Simulation summary

A surface Zn atom (bonded to O and 2 F, and to Cl of the adsorbate; 0.1 Å below the adsorbate-free surface's top heavy atom) beside reacted TaCl5 (split into Cl4Ta (on F, O and Zn) and Cl (on Zn)) on ZnO(10-10) (wurtzite), fluorinated, 11.9 F per square nanometre (coverage = 0.75/nm2) was studied in r2SCAN ΔSCF on r2SCAN+rVV10 geometries (remark: its lab check passed, but had no case like this; the surface is metastable, as it has a lower form; other products may be lower), where its core-level Zn 2p3/2 binding-energy shift (relative to the substrate's own line) equals 1.18 eV, its initial-state part of the Zn 2p3/2 shift (relative to the substrate's own line) equals 0.59 eV and its final-state (screening) part of the Zn 2p3/2 shift (relative to the substrate's own line) equals 0.59 eV. A Zn atom (bonded to 2 C, and to 2 Ru of the surface) of intact adsorbed ZnMe2 on Ru(0001) (clean surface) (coverage = 0.99/nm2) was studied in r2SCAN ΔSCF on r2SCAN+rVV10 geometries (remark: not checked against measurements; at best metastable, as a reacted form is lower), where its core-level Zn 2p3/2 binding-energy shift (relative to Zn bonded to 2 C in gaseous ZnMe2, after adding the adsorbate-free surface's work function) equals -2.24 eV, its initial-state part of the Zn 2p3/2 shift (relative to Zn bonded to 2 C in gaseous ZnMe2, after adding the adsorbate-free surface's work function) equals 1.18 eV and its final-state (screening) part of the Zn 2p3/2 shift (relative to Zn bonded to 2 C in gaseous ZnMe2, after adding the adsorbate-free surface's work function) equals -3.42 eV.